Formula, Symmetry, Method, Remark, Energy of mixing from TiTaCo2Al2 and TiNbCo2Al2 in the Amm2 structure [meV/atom]
Ti2TaNbCo4Al4, "Cm, #8", MS0, doubtful: it includes the strain energy of another functional's geometry, -0.313